* orthorhombic ordered Si0.5Ge0.5C (space group Ama2, No. 40): optPBE-vdW (remark: doubtful: the cell and its end members may not have kept one structure) formation energy referenced to the Ama2 phases of SiC and GeC 49.82 meV per atom
* monoclinic ordered Si0.25Ge0.75C (space group Pm, No. 6): DFT (r2SCAN) (remark: doubtful: the cell and its end members may not have kept one structure) formation energy referenced to the Ama2 phases of SiC and GeC 35.2 meV per atom